Calculated properties

When rhombohedral perovskite potassium niobate is calculated with r2SCAN+rVV10, the shear modulus μ is 45 GPa and the elastic modulus is 123 GPa. When CsB4O6 in R-3 is calculated with r2SCAN meta-GGA, the shear modulus μ is 26 GPa and the elastic modulus is 66 GPa. We ran r2SCAN meta-GGA on TaW3Si8 in P4/mmm and found that its shear modulus μ is 181 GPa and its elastic modulus is 427 GPa. We ran r2SCAN meta-GGA on Sr6ThO8 in Fm-3m and found that its shear modulus μ is 50 GPa and its elastic modulus is 125 GPa. When Ag2Ga2TeS3 in C2 is calculated with r2SCAN meta-GGA, the shear modulus μ is 18 GPa and the elastic modulus is 50 GPa. We ran r2SCAN meta-GGA on RuAsP in P2_12_12_1 and found that its shear modulus μ is 134 GPa and its elastic modulus is 323 GPa. We ran r2SCAN meta-GGA on PdO in Fm-3m and found that its shear modulus μ is 51 GPa and its elastic modulus is 139 GPa. We ran r2SCAN meta-GGA on Li2NbO3 in Immm and found that its shear modulus μ is 101 GPa and its elastic modulus is 247 GPa. We ran r2SCAN meta-GGA on Ti4Ta2AuC4Cl3 in C2/m and found that its shear modulus μ is 35 GPa and its elastic modulus is 91 GPa. We ran r2SCAN+rVV10 on Mg4SbTe2I in I-42m and found that its shear modulus μ is 11 GPa and its elastic modulus is 29 GPa. When Hf3ZrSi2 in Cmmm is calculated with r2SCAN meta-GGA, the shear modulus μ is 105 GPa and the elastic modulus is 254 GPa. We ran r2SCAN meta-GGA on Heusler Pd2TiIn and found that its shear modulus μ is 29.7 GPa and its elastic modulus is 83.8 GPa.